First-principles data

| compound | space group | theory | result | experiment |
|---|---|---|---|---|
| MgZn2-type ZrTc₂ | - | r²SCAN | mass density 9.34 g/cm³; energy above the convex hull of competing phases -47 meV per atom; E_coh 6.42 eV/atom; DOS at the Fermi level 0.90 per eV per atom | - |
| potarite (PdHg) | P4/mmm, tetragonal | r2SCAN+rVV10 | mass density 14.85 g/cm³; energy above the convex hull of competing phases -35 meV per atom; E_coh 2.86 eV/atom; DOS at the Fermi level 0.24 per eV per atom | density 14.88 g/cm³ (potarite, measured on natural mineral) |
| K₄BeAs₂ | R3̄m, rhombohedral | r2SCAN+rVV10 | mass density 2.22 g/cm³; energy above the convex hull of competing phases -54 meV per atom; E_coh 2.51 eV/atom | - |
| MgZr2Re | Fm-3m | GGA-PBE | mass density 8.41 g/cm³; energy above the convex hull of competing phases 43 meV per atom; E_coh 5.53 eV/atom; DOS at the Fermi level 0.66 per eV per atom | - |
| rocksalt CuCl | - | r²SCAN | mass density 5.01 g/cm³; energy above the convex hull of competing phases 194 meV per atom; E_coh 3.01 eV/atom | CuCl (F-43m): cohesive energy 143 kcal/mol; CuCl (nantokite, F-43m): density 4.138 g/cm³ (calculated from X-ray cell) |
| K2Sn2O3 | R32 | r²SCAN | mass density 4.06 g/cm³; energy above the convex hull of competing phases 5 meV per atom; E_coh 3.98 eV/atom | K2Sn2O3 (rhombohedral, R-3m): density 3.98 g/cm³ |
| ThSbAs | I4/mmm, tetragonal | r2SCAN+rVV10 | mass density 8.95 g/cm³; E_coh 5.21 eV/atom; DOS at the Fermi level 0.261 per eV per atom | - |
| LiSrSb | P-62m | DFT-LDA | mass density 4.55 g/cm³ | - |
| alpha-MgPd3 | I4/mmm | r²SCAN | mass density 9.39 g/cm³; energy above the convex hull of competing phases -9 meV per atom; E_coh 3.97 eV/atom; DOS at the Fermi level 0.94 per eV per atom | - |
| AgCuO2 | C2/m | r²SCAN | mass density 7.03 g/cm³; E_coh 3.59 eV/atom; DOS at the Fermi level 0.153 per eV per atom | - |
| Be₂GeSe₄ | I4̄, tetragonal | r2SCAN+rVV10 | mass density 4.74 g/cm³; energy above the convex hull of competing phases 34 meV per atom; E_coh 3.87 eV/atom | - |
| LiGaSi2O6 | C2/c | r²SCAN | mass density 3.74 g/cm³; energy above the convex hull of competing phases 13 meV per atom; E_coh 5.79 eV/atom | - |
| Pt₂Ge | Fm3̄m, cubic | r²SCAN | mass density 15.50 g/cm³; energy above the convex hull of competing phases 33 meV per atom; E_coh 5.47 eV/atom; DOS at the Fermi level 0.71 per eV per atom | - |
| La₂Cu₂I | P6₃/mmc, hexagonal | r2SCAN+rVV10 | mass density 6.51 g/cm³; energy above the convex hull of competing phases -51 meV per atom; E_coh 4.31 eV/atom; DOS at the Fermi level 0.66 per eV per atom | - |
| Ca₂H₂O | P3̄m1, trigonal | r²SCAN | mass density 2.50 g/cm³; energy above the convex hull of competing phases 56 meV per atom; E_coh 3.97 eV/atom | - |
| InBO₂ | R3̄c, rhombohedral | r²SCAN | mass density 4.04 g/cm³; energy above the convex hull of competing phases 187 meV per atom; E_coh 5.39 eV/atom | - |
| Rb₂TlBiO₃ | R3m, rhombohedral | r²SCAN | mass density 6.05 g/cm³; energy above the convex hull of competing phases 5 meV per atom; E_coh 3.35 eV/atom | - |
| LuCuAs₂ | P4/nmm, tetragonal | r²SCAN | mass density 9.01 g/cm³; energy above the convex hull of competing phases 6 meV per atom; E_coh 4.33 eV/atom; DOS at the Fermi level 0.19 per eV per atom | - |
| Hf₆PtAl₂ | P6̄2m, hexagonal | r²SCAN | mass density 12.09 g/cm³; energy above the convex hull of competing phases -7 meV per atom; E_coh 6.19 eV/atom; DOS at the Fermi level 0.70 per eV per atom | - |
| AcGa₂ | P6/mmm, hexagonal | r²SCAN | mass density 7.79 g/cm³; energy above the convex hull of competing phases -68 meV per atom; E_coh 3.83 eV/atom; DOS at the Fermi level 0.44 per eV per atom | - |
| CsIr2As2 | I4/mmm | r2SCAN+rVV10 | mass density 9.41 g/cm³; energy above the convex hull of competing phases -106 meV per atom; E_coh 4.97 eV/atom; DOS at the Fermi level 0.25 per eV per atom | - |
| HfMoRe | Imma, orthorhombic | r²SCAN | mass density 14.56 g/cm³; energy above the convex hull of competing phases 6 meV per atom; E_coh 6.82 eV/atom; DOS at the Fermi level 0.65 per eV per atom | - |
| K4HgAs2 | R-3m | r2SCAN+rVV10 | mass density 3.23 g/cm³; energy above the convex hull of competing phases -67 meV per atom; E_coh 2.06 eV/atom | - |
| AuCrGeS₄ | P2/m, monoclinic | r²SCAN | mass density 4.95 g/cm³; energy above the convex hull of competing phases 71 meV per atom; E_coh 3.76 eV/atom | - |
| half-Heusler ZrPdSn | - | r²SCAN | mass density 8.18 g/cm³; E_coh 5.21 eV/atom | density 8.32 g/cm³ (AgAsMg type, powder, X-ray density) |
| CsSrI₃ | Pnma, orthorhombic | r²SCAN | mass density 3.96 g/cm³; energy above the convex hull of competing phases 5 meV per atom; E_coh 3.16 eV/atom | CsSrI3 (Cmcm): density 4.25 g/cm³ (single crystal, Eu-doped) |
| WGaAl₄ | P6₃22, hexagonal | r²SCAN | mass density 6.58 g/cm³; energy above the convex hull of competing phases 62 meV per atom; E_coh 4.29 eV/atom; DOS at the Fermi level 0.13 per eV per atom | - |
| Ca₃GeSe₂S₂ | Cm, monoclinic | r²SCAN | mass density 3.49 g/cm³; energy above the convex hull of competing phases 41 meV per atom; E_coh 4.47 eV/atom | - |
| Mg₇Bi | P3̄m1, trigonal | r²SCAN | mass density 3.26 g/cm³; E_coh 1.74 eV/atom; DOS at the Fermi level 0.42 per eV per atom | - |
| Li₂Mg₂TeO₆ | C2/m, monoclinic | r²SCAN | mass density 4.14 g/cm³; energy above the convex hull of competing phases 52 meV per atom; E_coh 4.52 eV/atom | - |
| CaPd₂Si₂ | I4/mmm, tetragonal | r²SCAN | mass density 5.90 g/cm³; energy above the convex hull of competing phases -47 meV per atom; E_coh 4.74 eV/atom; DOS at the Fermi level 0.51 per eV per atom | - |
| Mg₃Ga₂As₄ | C2, monoclinic | r2SCAN+rVV10 | mass density 4.05 g/cm³; energy above the convex hull of competing phases 120 meV per atom; E_coh 3.15 eV/atom | - |